{"formula": "Zn and Si co-doped wurtzite Al0.67Sc0.33N (8.33% and 8.33% of cation sites, respectively)", "case": "fully relaxed, single Al24Sc16Si4Zn4N48 SQS", "xc": "r²SCAN+rVV10", "volume per cation [Å3]": 23.03, "axial ratio c/a": 1.542, "⟨u⟩": 0.3929}
{"formula": "polar o-Hf0.5Zr0.5O2 with 6.25% of the cations replaced by La and 1.56% of the O sites left vacant as compensation", "case": "uniform cation-plane-crossing switching path through Pbcm (oxygen crosses), (001) film, ε_biax = +2%, one quasirandom Hf15Zr15La2O63 cell", "xc": "r²SCAN+rVV10", "volume per cation at the transition state [Å3]": 34.15, "calculated energy band gap (at the transition state) [eV]": 3.73}
{"formula": "AlN (wurtzite, anion-site occupancy: C 2.08%, O 2.08%)", "case": "σ = 0, Al48CN46O supercell", "xc": "r²SCAN+rVV10", "volume per cation [Å3]": 20.83, "axial ratio c/a": 1.600, "⟨u⟩": 0.3859}
{"formula": "non-polar orthorhombic (Pbcn) HfO2 with Ce on 12.5% of the cation sites, with the dopants clustered on neighbouring sites", "case": "σ = 0, Hf28Ce4O64 supercell", "xc": "r²SCAN+rVV10", "volume per cation [Å3]": 36.91}
{"formula": "wurtzite AlN with substitutional Be (2.08% of cations) and substitutional O (2.08% of anions)", "case": "fully relaxed, single Al47BeN47O SQS", "xc": "r²SCAN+rVV10", "volume per cation [Å3]": 20.65, "axial ratio c/a": 1.600, "⟨u⟩": 0.3811}
{"formula": "wurtzite AlN with O on 6.25% of the anion sites and compensating vacancies on 2.08% of the cation sites", "case": "(0001) film at +2% biaxial strain, Al47N45O3 cell", "xc": "r²SCAN+rVV10", "volume per cation [Å3]": 21.27, "axial ratio c/a": 1.548, "⟨u⟩": 0.3884, "average in-plane stress (positive = tensile, negative = compressive) [GPa]": 8.5}
{"formula": "layered hexagonal phase of AlN with a boron cation fraction of 4.17%, constrained to stay flat", "case": "lattice-matched in plane to wurtzite (0001), biaxially strained by -1%, one SQS supercell (Al46B2N48)", "xc": "r²SCAN+rVV10", "volume per cation [Å3]": 18.37, "axial ratio c/a": 1.493, "average in-plane stress (positive = tensile, negative = compressive) [GPa]": -38.0}
{"formula": "ZrO2 (polar orthorhombic, Pca2_1) co-doped with Al on 6.25% and Y on 6.25% of cation sites, with charge-compensating vacancies on 3.12% of the O sublattice", "case": "fully relaxed, single Zr28Al2Y2O62 SQS", "xc": "r²SCAN+rVV10", "remark": "a more distorted form of the stress-free polar phase is lower", "volume per cation [Å3]": 34.03, "average anion off-centring along the polar direction, relative to the fluorite sites [Å]": 0.234}
{"formula": "polar orthorhombic (Pca21) ZrO2 with Sc on 6.25% of the cation sites and Ta on 6.25% of the cation sites", "case": "stress-free cell, one SQS of composition Zr28Sc2Ta2O64, uniform +P to -P reversal, polar ↔ spacer layers", "xc": "r²SCAN+rVV10", "remark": "another path to the same state is lower", "volume per cation at the transition state [Å3]": 36.02, "calculated energy band gap (at the transition state) [eV]": 4.66}
{"formula": "zb-AlN:Ca,Zr with Ca on 8.33% and Zr on 8.33% of cation sites", "case": "fully relaxed, single Al40Ca4Zr4N48 SQS", "xc": "r²SCAN+rVV10", "volume per cation [Å3]": 22.54}
{"formula": "wurtzite ZnO with 50% Mg on the cation sublattice, the Mg atoms occupying only every other basal plane", "case": "σ = 0, Zn24Mg24O48 supercell", "xc": "r²SCAN+rVV10", "volume per cation [Å3]": 23.43, "axial ratio c/a": 1.570, "⟨u⟩": 0.3871}
{"formula": "wurtzite-structure AlN with 8.33% of its cation sites occupied by Ga", "case": "fully relaxed, single Al44Ga4N48 SQS", "xc": "r²SCAN+rVV10", "volume per cation [Å3]": 20.90, "axial ratio c/a": 1.606, "⟨u⟩": 0.3810}
{"formula": "polar orthorhombic (Pca21) Hf0.5Zr0.5O2 with Gd on 12.5% of the cation sites and compensating vacancies on 3.12% of the O sites", "case": "stress-free, one quasi-random Hf14Zr14Gd4O62 cell, uniform polarization reversal with oxygen crossing the cation planes, through Pbcm", "xc": "r²SCAN+rVV10", "remark": "4f levels left out", "volume per cation at the transition state [Å3]": 33.87, "calculated energy band gap (at the transition state) [eV]": 3.70}
{"formula": "tetragonal (P42/nmc) HfO2 with Ce on 6.25% of the cation sites", "case": "clamped to the polar phase's (001) plane at -1% biaxial strain, in its own lowest orientation, one quasi-random Hf30Ce2O64 cell", "xc": "r²SCAN+rVV10", "volume per cation [Å3]": 33.07, "average in-plane stress (positive = tensile, negative = compressive) [GPa]": -3.6}
{"formula": "layered hexagonal (held flat) AlN with Y on 41.7% of the cation sites", "case": "stress-free, one quasi-random Al28Y20N48 cell", "xc": "r²SCAN+rVV10", "volume per cation [Å3]": 25.74, "axial ratio c/a": 1.287}
{"formula": "wurtzite-structure Al0.75Sc0.25N with 16.7% of its cation sites occupied by Y", "case": "(0001) film with εxx = εyy = -1% in the film plane, one Al28Sc12Y8N48 SQS supercell, all dipoles reversed together via the layered hexagonal structure", "xc": "r²SCAN+rVV10", "volume per cation at the transition state [Å3]": 22.45, "c/a at the transition state": 1.419, "calculated energy band gap (at the transition state) [eV]": 1.72}
{"formula": "Zn and Ti co-doped wurtzite GaN (8.33% and 8.33% of cation sites, respectively)", "case": "(0001) film, -2% biaxial strain, one Ga40Zn4Ti4N48 SQS", "xc": "r²SCAN+rVV10", "volume per cation [Å3]": 22.23, "axial ratio c/a": 1.672, "⟨u⟩": 0.3722, "average in-plane stress (positive = tensile, negative = compressive) [GPa]": -8.9}
{"formula": "zinc blende Al0.75Sc0.25N with Ga on 25% of the cation sites", "case": "stress-free, one quasi-random Al24Sc12Ga12N48 cell", "xc": "r²SCAN+rVV10", "volume per cation [Å3]": 23.10}
{"formula": "tetragonal (P42/nmc) HfO2 with Y on 3.12% of the cation sites and Nb on 3.12% of the cation sites", "case": "stress-free, one quasi-random Hf30YNbO64 cell", "xc": "r²SCAN+rVV10", "volume per cation [Å3]": 33.10}
{"formula": "polar o-ZrO2 with 3.12% of the cations replaced by Sr and 1.56% of the O sites left vacant as compensation", "case": "epitaxially strained to the (001) plane of the polar phase at -2% biaxial strain, in its own lowest-energy orientation, single Zr31SrO63 SQS", "xc": "r²SCAN+rVV10", "volume per cation [Å3]": 34.06, "average in-plane stress (positive = tensile, negative = compressive) [GPa]": -1.0}
{"formula": "wurtzite Al0.67Sc0.33N in which Ca replaces 12.5% of the cations and 4.17% of the N sites are left vacant for charge compensation", "case": "fully relaxed, single Al26Sc16Ca6N46 SQS", "xc": "r²SCAN+rVV10", "volume per cation [Å3]": 24.27, "axial ratio c/a": 1.448, "⟨u⟩": 0.4235}
{"formula": "wurtzite-structure Al0.67Sc0.33N with 16.7% of its cation sites occupied by La", "case": "cell relaxed to zero stress, single Al24Sc16La8N48 SQS, lowest-energy polarization inversion path found with no imposed uniformity, 48 f.u.", "xc": "r²SCAN+rVV10", "volume per cation at the transition state [Å3]": 26.40, "c/a at the transition state": 1.524, "calculated energy band gap (at the transition state) [eV]": 2.54}
{"formula": "polar o-ZrO2 with 6.25% of the cations replaced by Y and 1.56% of the O sites left vacant as compensation", "case": "(111) film, 0% biaxial strain, one Zr30Y2O63 SQS", "xc": "r²SCAN+rVV10", "volume per cation [Å3]": 34.27, "average anion off-centring along the polar direction, relative to the fluorite sites [Å]": 0.268, "average in-plane stress (positive = tensile, negative = compressive) [GPa]": 0.1}
{"formula": "polar o-Hf0.5Zr0.5O2 with 3.12% of the cations replaced by Sr and 1.56% of the O sites left vacant as compensation", "case": "(001) film, -2% biaxial strain, one Zr16Hf15SrO63 SQS", "xc": "r²SCAN+rVV10", "volume per cation [Å3]": 32.87, "average anion off-centring along the polar direction, relative to the fluorite sites [Å]": 0.297, "average in-plane stress (positive = tensile, negative = compressive) [GPa]": -9.5}